alpha-cristobalite SiO2 (101) surface carrying 4.9 × 10¹⁴ single silanols/cm², band of the bend of OH bonded to Si (the 2nd highest in wavenumber of 3 such; 2 modes per cell) at the reacting site after the step Si-O-H* + HfCl4 → Si-O-HfCl3* + HCl (earlier: SiCl4 binds at O-H and loses Cl as HCl, then H2O replaces the grafted group's Cl with OH, releasing HCl (three times)), in-plane cell area of 1.6 nm²; PBEsol (remark: such values missed their lab check in r2SCAN+rVV10; the product may have lower forms); intensity-weighted harmonic frequency ΣI_iω_i/ΣI_i: 1045 1/cm